DFT results

Formula & Space group & Case & Theory & Isotropic ¹⁷O HFCC [MHz] & Uniaxial hyperfine constant b of the oxygen-17 nucleus (A∥ = a + 2b) [MHz] & CQ(¹⁷O) [MHz] & Voronoi spin population of the atom [electrons] \\
\hline
α-quartz silicon(IV) oxide & P3221, #154 & complex formed by a substitutional nitrogen impurity at the oxygen site and copper at an interstitial site (N(O)–Cu(i)), charge +1, spin 1/2, about C1 symmetry, nucleus: O with 2 Si at 1.63 to 1.64 Å, 2.64 Å from the atom with the most spin & PBEsol on HSE06 geometries & -8.85 & -2.73 & -4.81 & 0.015 \\